Calculated properties

crystal & space group & functional & result \\
\hline
PuBaNa$_2$Cl$_8$ & P2/m, no. 10 & r2SCAN+U & mean Bader basin volume (Na) 10.1 Å³; mean Bader basin volume (Ba) 28.1 Å³; mean Bader basin volume (Pu) 18.1 Å³; mean Bader basin volume (Cl) 36.2 Å³ \\
ScLaRb$_2$Se$_4$ & P2/m, no. 10 & r2SCAN+rVV10 & mean Bader basin volume (Rb) 28.5 Å³; mean Bader basin volume (La) 21.8 Å³; mean Bader basin volume (Sc) 11.5 Å³; mean Bader basin volume (Se) 38.4 Å³ \\
Co$_2$MnCr & I4/mmm, no. 139 & DFT (r2SCAN) & mean Bader basin volume (Cr) 11.0 Å³; mean Bader basin volume (Mn) 11.6 Å³; mean Bader basin volume (Co) 12.7 Å³ \\
Nb2ZnAl3 & P63/mmc & DFT (r2SCAN) & mean Bader basin volume (Nb) 17.7 Å³; mean Bader basin volume (Zn) 18.8 Å³; mean Bader basin volume (Al) 11.6 Å³ \\